Computed values

optB86b-vdW on r²SCAN geometries gives dissolved Ti in NbC in Fm-3m (rich limits set by the pure elements or spontaneous vacancies, ignoring other compounds) (remark: the same calculation in r2SCAN missed its lab check; this route is in doubt) an equilibrium activation energy of diffusion by Nb vacancies, from its most stable site (Nb-rich) of 8.65 eV and an equilibrium activation energy of diffusion by Nb vacancies, from its most stable site (C-rich) of 8.53 eV.
PBEsol on r²SCAN geometries predicts that solute Ti atoms in hexagonal NbSi₂ in P6₂22 (chemical-potential range limited by precipitation of the pure elements or by vacancies forming spontaneously, without other compounds as competing phases) (remark: the same calculation in r2SCAN missed its lab check; this route is in doubt) has an equilibrium activation energy of diffusion by Nb vacancies, from its most stable site (Nb-rich) of 8.60 eV and an equilibrium activation energy of diffusion by Nb vacancies, from its most stable site (Si-rich) of 6.62 eV.
RPBE on r²SCAN geometries gives solute Ag atoms in hexagonal NbN in P-6m2 (chemical-potential range limited by precipitation of the pure elements or by vacancies forming spontaneously, without other compounds as competing phases) (remark: the same calculation in r2SCAN missed its lab check) an equilibrium activation energy of diffusion by Nb vacancies, from its most stable site (Nb-rich) of 5.19 eV and an equilibrium activation energy of diffusion by Nb vacancies, from its most stable site (N-rich) of 3.28 eV.